Simulation summary

SnBe2SiAs4 (I-4), -0.8% biaxial strain parallel to (110) by r2SCAN+rVV10 → total energy per atom referenced to zero strain 1.452 meV/atom, mean biaxial stress (tension positive) -1.440 GPa
Ge5Si (P3m1), uniaxially strained by +0.8% along [0001] by PET-OMat-S (machine-learned potential) → total energy per atom referenced to zero strain 0.578 meV/atom, stress along the uniaxial loading direction (positive for tension) 1.007 GPa
3R-WS2 (R3m), +3% biaxial strain in the (0001) plane by DFT (LDA) → total energy per atom referenced to zero strain 28.02 meV/atom, mean biaxial stress (tension positive) 8.553 GPa
zinc-blende Si0.5Ge0.5 (F-43m), uniaxially strained by +3.6% along [001] by Tersoff (force field) → total energy per atom referenced to zero strain 9.262 meV/atom, stress along the uniaxial loading direction (positive for tension) 3.918 GPa
Nb4N5 (I4/m), -1.6% biaxial strain in the (001) plane by PET-MAD-S 1.6 (machine-learned potential) → total energy per atom referenced to zero strain 10.31 meV/atom, mean biaxial stress (tension positive) -9.724 GPa
ordered Sc0.5In0.5N (R3m), -1.5% biaxial strain parallel to (0001) by DFT-PBEsol → total energy per atom referenced to zero strain 6.004 meV/atom, mean biaxial stress (tension positive) -4.235 GPa
Ga2InP3 (Cmc2_1), +2.4% biaxial strain parallel to (100) by GFN1-xTB (tight binding) → total energy per atom referenced to zero strain 11.67 meV/atom, mean biaxial stress (tension positive) 3.268 GPa
MgZnTe2 (R3m), +1.5% biaxial strain in the (0001) plane by DFT-PBEsol → total energy per atom referenced to zero strain 2.821 meV/atom, mean biaxial stress (tension positive) 1.115 GPa
TiIn2F6 (C2/m), +1.5% [001]/[010] shear strain by PET-MAD-S 1.6 (machine-learned potential) → total energy per atom referenced to zero strain 0.056 meV/atom, tangential stress 0.026 GPa
CaLaNiCu (Amm2), -4.5% uniaxial strain along [001], other dimensions held by PET-OMAD-S (machine-learned potential) (remark: doubtful: it relaxed to a cell whose proportions differ from the given one's by over 8%) → total energy per atom referenced to zero strain 10.86 meV/atom, stress along the uniaxial loading direction (positive for tension) -3.679 GPa
Ga3BP4 (R3m), uniaxially strained by -1% along [0001] by BEEF-vdW → total energy per atom referenced to zero strain 1.132 meV/atom, stress along the uniaxial loading direction (positive for tension) -1.929 GPa
TaP (I4_1md), +0.8% biaxial strain parallel to (001) by vdW-DF2 → total energy per atom referenced to zero strain 2.202 meV/atom, mean biaxial stress (tension positive) 2.487 GPa